We ran RPBE//r²SCAN+rVV10 on the reaction Sc* + Ga(CH3)3(g) → [1 Ga in Sc's place]* + Sc(CH3)3(g) at a top Sc atom (originally bonded to 5 O) on clean bixbyite Sc2O3(111) (1.67 nm² surface cell) (remark: not checked against measurements) and found that its energy change of the conversion reaction is 5.03 eV.
When the reaction Al* + 2 Zn(CH3)2(g) → [2 Zn in Al's place, with 1 CH3 adsorbed]* + Al(CH3)3(g) at a top Al atom (originally bonded to 3 O) on bare α-Al2O3(0001) (1.37 nm² cell) is calculated with ωB97M-V//r²SCAN+rVV10 (remark: not checked against measurements), the energy change of the conversion reaction is 1.17 eV.
When the reaction Si* + 2 B(CH3)3(g) → [2 B in Si's place, with 2 CH3 adsorbed]* + Si(CH3)4(g) at a top Si atom (originally bonded to 4 O) on a-SiO2 carrying 1.4 free OH nm⁻² (1.45 nm² surface cell) is calculated with RPBE//r²SCAN+rVV10 (remark: not checked against measurements; a state may be metastable; another Si also takes a fifth neighbour, which the equation doesn't show; one patch of a glass that a learned potential made; the site is in a strained three-membered ring; the surface is metastable, as it has a lower form), the energy change of the conversion reaction is -1.74 eV.